With PBEsol+DMFT, we obtain for MnSbS<sub>2</sub>Cl (space group Pnma, orthorhombic) (remark: not the ground state) a largest local d moment surviving at long times in the paramagnet of 4.822 μ_B and an instantaneous d-shell moment (maximum over sites) of 4.840 μ_B.
With r2SCAN+SOC, we obtain for the (11-20) surface of YHfPt4Ga2 (space group P-6m2) (10.7 Å film) (remark: doubtful: it includes the strain energy of another functional's geometry) a surface energy σ of 1.7 J/m².
With SG4, we obtain for Au<sub>3</sub>CuSn<sub>4</sub> (space group P-3m1, trigonal) a density of states N(E) averaged over approximately E<sub>F</sub> ± 0.4 eV of 0.361 states/eV per atom.
Calculations on the (110) surface of Hf3In4 (space group P4/mbm) (14.3 Å film) with HSE06 yield an E<sub>vac</sub> − E<sub>F</sub> of 4.1 eV.
With HSE06, we obtain for GaAl6P4As3 (space group R3m) a calculated max. energy gap near E<sub>F</sub> of 2.034 eV and a calculated HOMO-LUMO gap of 2.034 eV.
With r2SCAN+SOC, we obtain for YScAs (101) (space group P4/nmm, tetragonal) (slab thickness = 10.8 Å) an E<sub>vac</sub> − E<sub>F</sub> of 2.9 eV.
With r2SCAN, we obtain for Nb4VC5 (space group C2/m) a cell length a of 10.38 Å, a lattice parameter b of 3.131 Å and a c-axis lattice parameter of 7.670 Å.
With SevenNet-0 (machine-learned potential), we obtain for ScRhCuAl (space group F-43m, cubic) a modulus of rigidity (Hill average) of 15.14 GPa, a Young's modulus E in the Hill approximation of 43.84 GPa, an elastic modulus C<sub>11</sub> of 146.2 GPa, an elastic modulus C<sub>12</sub> of 136.6 GPa, an elastic modulus C<sub>44</sub> of 31.14 GPa and a ν<sub>H</sub> of 0.448.
Calculations on the (10-10) surface of Co5Ni (space group P-62m) (3.7 Å film) with HSE06 (remark: doubtful: the run may have ended in a false, metastable or unconverged electronic or spin state) yield an E<sub>vac</sub> − E<sub>F</sub> of 4.0 eV.
With r2SCAN, we obtain for a Mn substitutional on Zn (site 1 of 2) in BeCd<sub>3</sub>Zn<sub>2</sub>Te<sub>6</sub> (space group P1, triclinic) (1 of 4 replaced) a cell length a of 4.397 Å, a lattice parameter b of 7.291 Å, a c-axis lattice parameter of 11.77 Å, an average distance from the dopant site to its 4 nearest neighbors of 2.728 Å and a volumetric strain based on volume per atom of 0.889 %.
Calculations on a neutral H interstitial in PdCuTe4 (space group P2/m) (24-atom cell) with TASK yield a density of states N(E) averaged over approximately E<sub>F</sub> ± 0.4 eV of 0.464 states/eV per atom.
With MN12-SX, we obtain for CaBSi (space group P-6m2, hexagonal) a density of states N(E) averaged over approximately E<sub>F</sub> ± 0.4 eV of 0.264 states/eV per atom.